Computed values

[MACE-MPA-0 (machine-learned potential)] FeCo₃ (C2/c): formation energy = 0.03 eV per atom
[LAK] Zr₆FeS₂ (P6̄2m): formation energy = -0.60 eV per atom
[r²SCAN] TiSiGe (P2/c): formation energy = -0.45 eV per atom
[GGA-PBE] lithium bismuthide (P6₃/mmc) (remark: doubtful: it includes the strain energy of another functional's geometry): formation energy = -0.53 eV per atom; vs expt.: Li3Bi (Fm-3m): formation enthalpy = -55.5 kcal/mol (298 K)
[GGA-PBE] ordered Hf₀.₅Zr₀.₅Se₂ (R3̄m) (remark: doubtful: it includes the strain energy of another functional's geometry): formation energy = -1.01 eV per atom
[DFT-LDA] Cd2SnS3 (P21/m) (remark: doubtful: it includes the strain energy of another functional's geometry): formation energy = -0.55 eV per atom
[PET-OMat-S (machine-learned potential)] FeCo₂Pt (C2/m): formation energy = -0.05 eV per atom
[GGA-PBEsol] B20 cobalt monogermanide (remark: doubtful: it includes the strain energy of another functional's geometry): formation energy = -0.29 eV per atom
[r²SCAN] ordered In₀.₅Al₀.₅As (P3m1): formation energy = -0.48 eV per atom
[PET-OMat-S (machine-learned potential)] ordered In₀.₆Al₀.₄P₀.₈As₀.₂ (R3m): formation energy = -0.35 eV per atom
[GGA-PBE] Sc₂BiAlO₆ (R3̄): formation energy = -2.68 eV per atom
[MACE-MPA-0 (machine-learned potential)] SrPbHfTiO₆ (Pmmm): formation energy = -2.98 eV per atom